amorphous HfO2 with 6.7×10¹⁴ OH/cm², reaction O-H* + Ru(PhEt)(Et-chd) → O-Ru(Et-chd)(PhEt·H)* (Ru(PhEt)(Et-chd) = (1-ethyl-1,4-cyclohexadiene)(ethylbenzene)ruthenium), 1.19 nm² cell | r2SCAN+rVV10 (remark: this method missed its lab check on barriers; a lower path may exist; crowded by its periodic images; one patch of a glass that a learned potential made) | activation barrier (from the adsorbed state) 1.96 eV | transition-state energy (relative to the separated reactants) 0.56 eV
substrate-free Hf0.5Zr0.5O2 film 6 cation layers thick, cut parallel to the (100) plane of the monoclinic P21/c crystal, Hf and Zr in alternate planes, with 4 H2O taken up on each face per 27 Å² cell | HSE06 on r2SCAN+rVV10 geometries (remark: not checked against measurements; some molecules are loosely bound and turn easily; sensitive to the arrangement of H; the k-mesh can miss a band edge) | ionisation energy (face with the higher vacuum level) 8.52 eV | ionisation energy (face with the lower vacuum level) 8.44 eV | electron affinity (face with the higher vacuum level) 3.06 eV | electron affinity (face with the lower vacuum level) 2.98 eV | calculated band gap (counting any surface states) 5.46 eV
amorphous InGaZnO4 (cooled at 3 K/ps), O atom (bonded to 2 In and 2 Zn at 1.99 to 2.15 Å), defect-free, quenched sample 7 | r2SCAN with semicore states (remark: such values missed their lab check; a learned potential made the glass) | quadrupole coupling C_Q of ¹⁷O 2.63 MHz
single gas-phase pair of neutral Ca and Kr atoms, lowest electronic state found, relative to the separate atoms | scalar-relativistic PBE0 (remark: not checked against measurements) | interaction energy (3.25 Å apart) 0.200 eV | interaction energy (3.5 Å apart) 0.116 eV | interaction energy (3.75 Å apart) 0.062 eV | interaction energy (4 Å apart) 0.029 eV
dried amorphous SiO2 with 1.4 × 10¹⁴ free OH/cm² and strained, exposed surface Si, reaction MoO2Cl2 → MoO2Cl2* (in which the surface's O-Si bond parts) at a full inhibitor layer of aniline (bound by aniline → C6H6N* + H*; 1.4 per nm²), less one molecule per cell,, 1.45 nm² cell, gas at 10 Pa | transition-state theory on r2SCAN+rVV10 (remark: not checked against measurements; an unconfirmed saddle; one patch of a glass that a learned potential made; the slab has a lower form; with estimated vibrations) | Arrhenius activation energy of the reaction from the adsorbed state (400 °C) 0.42 eV | log10 of the prefactor of the reaction from the adsorbed state in s⁻¹ (400 °C) 13.2 | log10 of the rate constant of the reaction from the adsorbed state in s⁻¹ (400 °C) 10.1 | log10 of the reverse rate constant in s⁻¹ (400 °C) 0.5 | log10 of the forward rate per site in s⁻¹, ignoring the reverse reaction (400 °C) 2.3
Ga in place of one Si atom 1.9 Å below the Si-terminated NbSi2(10-12) surface | rev-vdW-DF2 (remark: this method missed its lab check on pure metals) | substitution energy (Ga taken from gaseous GaH3 minus 3/2 H2, Si returned to solid Si) -0.76 eV | segregation energy (from the like site 4.1 Å deep, negative if this site is favored) 0.20 eV
SiF(CH3)3* → SiF(CH3)2* + CH3* on Ru(0001) | RPBE//rev-vdW-DF2 | energy of the transition state relative to the gas-phase reactant 1.94 eV
wurtzite Al0.67Sc0.33N with Gd on 4.17% of the cation sites, stress-free, one quasi-random Al30Sc16Gd2N48 cell, uniform polarization reversal through the layered hexagonal structure | HSE06 on r2SCAN+rVV10 geometries (remark: not checked against measurements) | switching barrier 96.6 meV per formula unit
gas-phase reaction Te(NiPr2)2 → TeH(NiPr2) + iPrN=CMe2 | CCSD(T)//PBE0-D3(BJ) (remark: not checked against measurements) | activation enthalpy at 298 K (one step) 171.3 kJ/mol
monoclinic (P21/c) Hf0.5Zr0.5O2 with La on 6.25% and Ti on 3.12% of cation sites and compensating vacancies on 1.56% of O sites, stress-free, one quasi-random Zr15Hf14La2TiO63 cell | r²SCAN (remark: not checked against measurements) | shortest edge of the pseudocubic cell 5.183 Å | middle edge of the pseudocubic cell 5.228 Å | longest edge of the pseudocubic cell 5.325 Å
gas-phase reaction Al(CH3)3 + Si(OH)(NH2)3 → Al(OSi(NH2)3)(CH3)2 + CH4, second reactant: a molecular model of a silanol on nitride; surface modeled: silicon nitride | r2SCAN-D4//ωB97X-D3(BJ) (remark: not checked against measurements; the new group bends back onto the metal, which a surface may not allow) | reaction enthalpy at 298 K -214.6 kJ/mol
β-Si3N4 [P6_3/m], nitrogen vacancy paired with boron on the silicon site, charge +1, spin 1/2, on the N site with 3 Si at a mean 1.73 Å, about Cs symmetry, nucleus: Si with 4 N at 1.72 to 1.75 Å, 2.98 Å from the atom with the most spin, mean of 2 alike | PBEsol on HSE06 geometries (remark: this charge is never the stable one; the isotropic part lacks core polarization) | isotropic ²⁹Si hyperfine coupling a -9.13 MHz | axial ²⁹Si hyperfine coupling b (A∥ = a + 2b) -0.44 MHz
diamond cubic Si [Fd-3m], Sb on Si's site next to a vacancy of Si, net spin 0 μB at charge +1 and 1 μB at charge 0 | HSE06 (remark: the spin is unsure; such values missed their lab check) | relaxation energy (charge +1, from the geometry of charge 0) 0.11 eV | Huang Rhys factor (charge +1, from the geometry of charge 0) 5.9 | effective phonon energy (charge +1, along the +1/0 configuration coordinate) 19 meV | relaxation energy (charge 0, from the geometry of charge +1) 0.13 eV | Huang Rhys factor (charge 0, from the geometry of charge +1) 6.4 | effective phonon energy (charge 0, along the +1/0 configuration coordinate) 21 meV
NbCl5/Cu(111), clean surface, coverage 1.14 per nm², intact | vdW-DF2 (remark: the same calculation in r2SCAN+rVV10 missed its lab check) | adsorption energy (negative if bound) -0.71 eV
scission of CH3CH2CH3* into CH3CH2CH2* and H* on γ-TiAl(110) terminated by Al | harmonic transition-state theory on optB88-vdW//rev-vdW-DF2 (remark: the same calculation in rev-vdW-DF2 missed its lab check on barriers) | log10 of the forward rate constant in s⁻¹ (200 °C) -3.0 | log10 of the forward rate constant in s⁻¹ (300 °C) -0.4 | log10 of the forward rate constant in s⁻¹ (400 °C) 1.4 | log10 of the reaction probability per collision from the gas (300 °C) -12.8
C [Fd-3m], divacancy (V2), charge 0, spin 1, about C2 symmetry | DD-PBE0 on HSE06 geometries (remark: such values missed their lab check; the ground state is unsure; may be spin-contaminated; not corrected for spin contamination) | zero-field splitting D (spin-spin part only) 3706 MHz | size of the zero-field splitting E (spin-spin part only) 347 MHz
the reaction CH3CH2OH* → CH3CHOH* + H* on Mo(110) precovered with 10.7 F per nm², 1.12 nm² cell | harmonic transition-state theory on r2SCAN+rVV10//rev-vdW-DF2 (remark: the same calculation in rev-vdW-DF2 missed its lab check on clean surfaces' barriers; the layer has a lower arrangement that the search missed; the barrier may be too high, as the path starts above the reactants' lowest state; the layer rearranges into a higher form than its reference, and a lower one may exist; any barrier to entering the layer is left out) | log10 of the reaction probability per collision from the gas (300 °C, if the layer doesn't block it) -2.6
gaseous InMe(O2CH), name: (formato)(methyl)indium | ωB97M-V//ωB97X-D3(BJ) | In 5s share of the orbital emptied by vertical ionization 33 % | In 5p share of the orbital emptied by vertical ionization 31 % | C 2p share of the orbital emptied by vertical ionization 19 % | O 2p share of the orbital emptied by vertical ionization 6 % | share of the orbital emptied by vertical ionization that lies outside the free atoms' occupied shells 6 % | root-mean-square radius of the orbital emptied by vertical ionization 1.9 Å
Ti in place of one Ni atom in the top plane of the ferromagnetic Ni(100) surface | rev-vdW-DF2 (remark: this method missed its lab check on pure metals) | substitution energy (Ti taken from solid Ti, Ni returned to ferromagnetic solid Ni) -1.56 eV | segregation energy (from the like site 5.2 Å deep, negative if this site is favored) 0.02 eV
gas-phase reaction GeCl3(OMe) → GeHCl3 + HCHO | ωB97M-V//PBE0-D3(BJ) (remark: not checked against measurements) | reaction enthalpy at 298 K 120.8 kJ/mol | Gibbs energy of reaction at 298 K and 1 bar 76 kJ/mol | Gibbs energy of reaction at 500 K and 1 bar 45 kJ/mol | Gibbs energy of reaction at 700 K and 1 bar 14 kJ/mol
H-terminated Si0.5Ge0.5(100)-(2×1) with one H per dimer atom, etch step (*Si)2(*SiH)Ge(OH) + H2O(g) + H2O(g) → (*Si)(*SiH)Ge(OH)2 + *SiH + H2O(g) (H2O breaking the Ge-Si back bond, with a second H2O as the proton's relay), at the Ge that starts bonded to O at 1.81, Si at 2.40, Si at 2.41 and Si at 2.46 Å, whose 2.41 Å bond breaks, 1.22 nm² cell | HSE06-D3(BJ)//r2SCAN+rVV10 (remark: its k-points omit Γ, so the gap may be too wide; one random arrangement of the alloy) | lowest unoccupied level of the slab (after the step, with any gaseous product gone, relative to vacuum) -3.18 eV
the reaction Ni(iPr-dad)* → Ni(CH3CH(CH3)NCHCNCH(CH3)CH3)* + H* on Si-terminated NiSi2(111), iPr-dad: 1,4-diisopropyl-1,4-diazabutadiene | harmonic transition-state theory on RPBE//rev-vdW-DF2 | log10 of the forward rate constant in s⁻¹ (200 °C) 7.8 | log10 of the forward rate constant in s⁻¹ (300 °C) 8.9 | log10 of the forward rate constant in s⁻¹ (400 °C) 9.6 | log10 of the backward rate constant in s⁻¹ (300 °C, per site at unit coverages) 7.7
16-formula-unit anatase TiO2 supercell with 1 Ge substituted for Ti, stress-free, space group P-4m2, the ideal anatase cell's axes a ≤ b | PBEsol on r2SCAN+rVV10 geometries (remark: not checked against measurements) | mean Born effective charge of O along a -3.17 e | mean Born effective charge of O along b -3.17 e | mean Born effective charge of O along c -2.80 e
the reaction PH3* → PH2* + H* on Ni/Si-terminated NiSi(010) (axes b < a < c) | optB88-vdW//rev-vdW-DF2 (remark: not checked against measurements) | reaction energy (each species adsorbed separately) -0.66 eV